Computed values

formula  system  method  remark  ground-state q_Bader(Ru) [e]  Bader atomic charge q(Ru) in the core-hole final state, hole charge counted [e]
bare Ru(0001)  surface Ru atom (bonded to 9 Ru, and to O of the adsorbate; level with the adsorbate-free surface's top heavy atom) beside reacted AlMe2(OiPr) (split into C4H10AlO (on Ru) and CH3 (on Ru)), coverage 0.99 per nm²  r2SCAN on r2SCAN+rVV10 geometries  other products may be lower  0.13  -0.16